a single Co adatom on Mo(110) with Ag in a quarter of its top layer was studied in transition-state theory on PBEsol with r2SCAN+rVV10's prefactor (remark: not checked against measurements; functionals disagree on its spin; the added element's arrangement is assumed; the prefactor is assumed, and may be tenfold off), where its rate per path of the adatom exchange mechanism with a surface-layer atom at 25 °C equals 1.6e-12 s⁻¹, its rate per path of the adatom exchange mechanism with a surface-layer atom at 100 °C equals 1.2e-07 s⁻¹, its rate per path of the adatom exchange mechanism with a surface-layer atom at 250 °C equals 0.047 s⁻¹ and its rate per path of the adatom exchange mechanism with a surface-layer atom at 400 °C equals 59 s⁻¹.